Calculated properties

[HISS] monoclinic hafnium(IV) oxide, rhodium-on-hafnium substitution (RhHf), net spin 0 μB at charge -1 and 1 μB at charge -2 (remark: the host also self-traps holes; such values missed their lab check): emission linewidth at 0 K for hole capture by the -2 charge state = 0.60 eV